* WRu2Zn in P4/mmm: PET-OMat-S (machine-learned potential) formation energy -0.1 eV per atom
* Al₂Hg₃Se₆ in R3: MACE-MPA-0 (machine-learned potential) formation energy -0.5 eV per atom
* Mn₃Pt₅ in P2/m: PET-OMat-S (machine-learned potential) formation energy -0.4 eV per atom
* Cu₅NiZn₂ in Pmmm: r2SCAN formation energy -0.1 eV per atom
* CsPdAu3C6N6 in P312: vdW-DF3-opt2 (remark: doubtful: it includes the strain energy of another functional's geometry) formation energy 0.3 eV per atom
* Ba₂FeGe₃Ir₄ in P-4m2: r2SCAN formation energy -0.5 eV per atom
* Zr7AlN2 in Fm-3m: BEEF-vdW formation energy -0.8 eV per atom
* AgAs₃Ge₂ in Imm2: PET-OMat-S (machine-learned potential) formation energy 0.0 eV per atom
* O₇Sc₂Ti₂ in Fd-3m: LDA (remark: doubtful: it includes the strain energy of another functional's geometry) formation energy -3.5 eV per atom
* Mg₂O₈P₂Sr in R-3: MACE-MPA-0 (machine-learned potential) formation energy -2.9 eV per atom
* AlMn₃Te₆ in Pm: r2SCAN (remark: doubtful: it includes the strain energy of another functional's geometry) formation energy -0.4 eV per atom
* Sc5PdGa4 in P4/mmm: AM05 (remark: doubtful: it includes the strain energy of another functional's geometry) formation energy -0.7 eV per atom
* Co₅W in Amm2: PBEsol formation energy 0.1 eV per atom
* K2Se5 in C2/m: PET-MAD-S 1.6 (machine-learned potential) formation energy -0.7 eV per atom
* Ti4FeRh in P4/mmm: OFR2 formation energy -0.4 eV per atom
* BaCaO₆Sn₂ in R32: PBEsol formation energy -2.3 eV per atom
* N₄ScTi₃ in P6₃/mmc: LDA (remark: doubtful: it includes the strain energy of another functional's geometry) formation energy -2.2 eV per atom
* Au2NiSn in P4/mmm: GAM formation energy -0.1 eV per atom
* As₅Ba₂Co₄Cu₂ in I4/mmm: PBE formation energy -0.4 eV per atom
* PbPt₂Sc in Cmcm: mBEEF (remark: doubtful: it includes the strain energy of another functional's geometry) formation energy -0.9 eV per atom
* Fe4Pt3Ag2 in C2/m: PBEsol formation energy 0.1 eV per atom
* C14H18Br2At2N2 in P-1: PET-MAD-S 1.6 (machine-learned potential) formation energy -0.2 eV per atom
* NiTi₂W₃ in C2: HSE06 formation energy 0.2 eV per atom
* AlMo₆Si in P4/mmm: PET-OMAD-S (machine-learned potential) formation energy 0.1 eV per atom